monoclinic Ga$_{2}$O$_{3}$, $\mathrm{Ti_{Ga}}$-$\mathrm{C_{O}}$, charge 0, spin 1/2, on the Ga site with 6 O at a mean 2.00 Å and the O site with 3 Ga at a mean 1.87 Å, about Cs symmetry, nucleus: O with 3 Ga at 1.84 to 1.96 Å, 3.02 Å from the atom with the most spin; DD-PBE0 on HSE06 geometries (remark: this charge is never the stable one); ¹⁷O hyperfine coupling (A$_{xx}$ + A$_{yy}$ + A$_{zz}$)/3 -8.88 MHz; electron–nuclear dipolar coupling constant T for ¹⁷O (A∥ = A$_{iso}$ + 2T) -3.84 MHz; ¹⁷O quadrupolar coupling constant C$_{Q}$ 6.48 MHz; net spin within the atom's Voronoi cell 0.027 electrons
intermediate formed when TaH(CH$_{3}$)$_{2}$Cl$_{2}$ undergoes gas-phase ligand exchange with BH$_{3}$ to yield TaH$_{2}$(CH$_{3}$)Cl$_{2}$ and BH$_{2}$CH$_{3}$, spin singlet, original and newly formed bonds coexisting; PBE0-D3(BJ)//ωB97X-D3(BJ) (remark: not checked against measurements); H$_{rel}$ (298 K, separated reactants as zero) -168.2 kJ mol⁻¹
Mg segregant at the Ta-terminated Mo(110)/WC-type TaN(0001) coincidence interface, on the most strongly compressed Mo site, 1.05 nm²/solute, 15:14 matched surface cells, rotated 0.4°, TaN strained by 1.4%/-0.7%; DFT-r2SCAN (remark: not checked against measurements; an idealized interface, with no sites tried inside the TaN); dopant or impurity segregation energy, bulk Mo substitutional site as zero (negative if trapped) 0.26 eV
h-BN, $\mathrm{Si_{B}}$-$\mathrm{Mg_{B}}$, at the measured lattice, charge +1, spin 1/2, about C1 symmetry, nucleus: N with 2 B at 1.43 to 1.44 Å and 1 Mg at 2.00 Å, with the most spin; DD-PBE0 on HSE06 geometries; ¹⁴N isotropic hyperfine coupling constant 45.1 MHz; ¹⁴N anisotropic hyperfine constant b (A∥ = a + 2b) 35.5 MHz; e²Qq/h (¹⁴N) 4.23 MHz; net spin within the atom's Voronoi cell 0.688 electrons
reaction HfCp2Cl* → HfCpCl* + (Cp)* on Hf/N-terminated HfN(100); rev-vdW-DF2 (remark: this method puts whole depositions too far uphill); reaction energy for separately adsorbed reactants and products -0.41 eV
solid Zr(C6H10NO)2(NEt2)2 (C6H10NO has SMILES CN=C(C)C=C(C)[O-]), C2/c phase, molecular solid, 2 formula units in each primitive cell; rev-vdW-DF2; lowest Γ-point optical phonon wavenumber 23 cm-1
4H-SiC(000-1), with one H on each top C atom, etch step (*Si)3CH + HF(g) → (*Si)3CF + H2(g) (HF replacing H), 0.98 nm² cell; RPBE//r2SCAN+rVV10 (remark: not checked against measurements; on the hexagonally stacked one of this polytype's two terraces); ΔE$_{ads}$ prior to reaction (< 0 when bound) 0.02 eV; E(separated products) − E(separated reactants) 1.43 eV; energy of reaction from infinitely separated reactants to surface-bound products prior to desorption 1.44 eV; desorption energy of the gas-phase product -0.01 eV
clean Si$_{0.5}$Ge$_{0.5}$(100)-p(2×2) with asymmetric dimers after uptake of 1.6 Cl/nm², reaction HCl(g) → Cl(surface) + 1/2 H2(g), 1.23 nm^2 surface supercell; HSE06//r2SCAN+rVV10 (remark: r2SCAN+rVV10 missed its lab check on metals; one random arrangement of the alloy); mean ΔE$_{rxn}$ from zero up to this coverage -1.40 eV
α-cristobalite SiO2(101) with 4.9 single silanols per nm², band of the O-H stretch of hydrogen-bonded OH bonded to Si (the lower in wavenumber of 2 such; one mode per cell) at the reacting site after the step Ge-O-H* + Hf(NMe2)4 → Ge-O-Hf(NMe2)3* + HNMe2 (earlier: GeCl4 binds at O-H and loses Cl as HCl, then H2O replaces the grafted group's Cl with OH, releasing HCl (three times)), 1.6 nm² cell; r2SCAN+rVV10 (remark: such values missed their lab check in r2SCAN+rVV10; the product may have lower forms; rough for a hydrogen-bonded group); Morse-estimated fundamental ν$_{01}$ 2876 cm-1
the reaction AlI3* → AlI2* + I* on Al/Rh-terminated RhAl(110) precovered with 5.9 Cl per nm², 1.01 nm² cell; RPBE//rev-vdW-DF2 (remark: an adsorbate has partly split; a ligand has nearly left the adsorbed molecule; the saddle has no imaginary mode on a rigid slab); transition-state energy relative to the adsorbed reactant 0.38 eV
gas-phase oxygen transfer WCp2 + N2O → WOCp2 + N2; r2SCAN-D4//ωB97X-D3(BJ) (remark: the same calculation in ωB97M-V missed its lab check on transition metals' reaction enthalpies; strong spin-orbit coupling is left out); ΔH$_{rxn}$ at 298 K -389.2 kJ mol⁻¹
untwisted (0°) bilayer GaSe under in-plane interlayer translation from AbbA BccB to AbbA CaaC, vertical pressure P$_{z}$ = 8 GPa, site labels in bottom-up order, uppercase anions; rev-vdW-DF2 (remark: not checked against measurements); lattice constant set equal to that of the freestanding monolayer 3.783 Å; electrostatic potential step change (top − bottom, in vacuum) 121.5 mV; switchable 2D polarisation (half the magnitude of the change in vertical dipole per unit area) 0.538 pC/m; monolayer 2D elastic constant C11 72.4 N/m; monolayer 2D elastic constant C12 16.2 N/m
gas-phase dissociation Ru(NH2)(hfac)(CO)2 → Ru(NH2)(CO)2 + hfac, hfac: hexafluoroacetylacetonato; r2SCAN-D4//ωB97X-D3(BJ) (remark: not checked against measurements); BDE(0 K) 3.70 eV
amorphous AlOF model, ligand transfer F* + AlCl2(CH3) → Cl* + AlFCl(CH3), which hands Cl to a top Al atom (originally bonded to 4 F and 2 O), 1.39 nm^2 surface supercell; HSE06-D3(BJ)//r2SCAN+rVV10 (remark: r2SCAN+rVV10 missed its lab check on barriers; a lower path may exist; a more strongly bound state lies off this path; one site of one small amorphous model; the barrier may be largely the molecule's release from another site; the starting site has a lower form); largest cumulative energy rise from any state to a later one on the reaction and desorption pathway 1.74 eV
interstitial O in non-crystalline Ga-Zn oxide of metal ratio Ga:Zn = 1:2, at a site where it rests at charge 0 as a peroxide ion, with O bonded to Zn at 1.97 Å, Ga at 2.21 Å, Zn at 2.24 Å, and O bonded to Zn at 1.93 Å, Zn at 2.00 Å, Fermi level at the conduction band minimum, against ½O2; DFT-HSE06 (remark: a learned potential made the glass; not checked against measurements, and a related check on crystals missed; one site in one model; includes a lasting rearrangement of the glass); ΔE$_{f}$ (charge -2) -2.08 eV
interstitial H at the interfaces of SiO$_{2}$ on both polar surfaces of GaN, 1.5 Å into the amorphous SiO2 from interface 1, the Ga face, (0001), of GaN against SiO2, bonded to 1 O at charge +1, bonded to 1 Ga at charge -1, Fermi level at the VBM of GaN, against H2 molecules; HISS (remark: one site in one model; not checked against measurements); ΔE$_{f}$, charge state +1 -3.17 eV; ΔE$_{f}$, charge state -1 2.79 eV